{"formula": "ScB₃N₄", "sg": "No. 12", "xc": "r2SCAN+D3(BJ)", "mean distance from the Sc site to its 3 nearest neighbours [Å]": 2.132}